{"formula": "trigonal Nb5N2", "sg": "#149", "xc": "r2SCAN meta-GGA", "ρ_calc [g/cc]": 8.15, "formation energy ΔEcp relative to the most competing phases [meV per atom]": 32, "cohesive energy [eV atom⁻¹]": 6.83, "total density of states (TDOS) at EF [per eV per atom]": 0.60}
{"formula": "tetragonal Ir2CoAl", "sg": "#123", "xc": "r2SCAN meta-GGA", "ρ_calc [g/cc]": 14.79, "formation energy ΔEcp relative to the most competing phases [meV per atom]": 82, "cohesive energy [eV atom⁻¹]": 6.06, "total density of states (TDOS) at EF [per eV per atom]": 0.51}
{"formula": "SrCuIn5", "sg": "Cmmm", "xc": "r2SCAN meta-GGA", "ρ_calc [g/cc]": 6.72, "formation energy ΔEcp relative to the most competing phases [meV per atom]": 3, "cohesive energy [eV atom⁻¹]": 2.84, "total density of states (TDOS) at EF [per eV per atom]": 0.26}
{"formula": "Ni3SnO5", "sg": "P21/c", "xc": "r2SCAN+U+rVV10", "ρ_calc [g/cc]": 6.77, "formation energy ΔEcp relative to the most competing phases [meV per atom]": 40}